Computed values

DFT (r2SCAN) predicts that tetragonal Co2Hf3Pd (space group No. 123) has a mean Bader charge (Hf) of 1.41 e, a mean Bader charge (Co) of -1.37 e and a mean Bader charge (Pd) of -1.49 e.

DFT (r2SCAN) gives tetragonal Mn3Pt12Si (space group No. 123) a mean Bader charge (Mn) of 1.12 e, a mean Bader charge (Pt) of -0.37 e and a mean Bader charge (Si) of 1.01 e.

r²SCAN+U gives FrLiMoO4 (space group F-43m) a mean Bader charge (Fr) of 0.92 e, a mean Bader charge (Li) of 0.90 e, a mean Bader charge (Mo) of 2.74 e and a mean Bader charge (O) of -1.14 e.

DFT (r2SCAN) gives orthorhombic Au4Pd3Y (space group No. 71) a mean Bader charge (Y) of 1.79 e, a mean Bader charge (Pd) of -0.29 e and a mean Bader charge (Au) of -0.23 e.